DFT results

K2(OH)Br (space group P21/m) by r2SCAN -> rms displacement at 298 K (H, a) 0.178 Å, rms displacement at 298 K (H, b) 0.241 Å, rms displacement at 298 K (H, c) 0.230 Å, rms displacement at 298 K (Br, a) 0.167 Å, rms displacement at 298 K (Br, b) 0.157 Å, rms displacement at 298 K (Br, c) 0.152 Å
YMg2Cr3S8 (space group R-3m) by r2SCAN -> rms displacement at 298 K (S, c) 0.090 Å, rms displacement at 298 K (S, perpendicular to c) 0.087 Å
Ba2CaIn2P4 (space group C2/m) by r2SCAN+rVV10 -> rms displacement at 298 K (In, a) 0.101 Å, rms displacement at 298 K (In, b) 0.093 Å, rms displacement at 298 K (In, c) 0.112 Å, rms displacement at 298 K (P, a) 0.105 Å, rms displacement at 298 K (P, b) 0.095 Å, rms displacement at 298 K (P, c) 0.100 Å
AuBaAs (space group P63/mmc) by r2SCAN+rVV10 -> rms displacement at 298 K (Ba, c) 0.096 Å, rms displacement at 298 K (Ba, perpendicular to c) 0.098 Å, rms displacement at 298 K (Au, c) 0.104 Å, rms displacement at 298 K (Au, perpendicular to c) 0.103 Å, rms displacement at 298 K (As, c) 0.120 Å, rms displacement at 298 K (As, perpendicular to c) 0.084 Å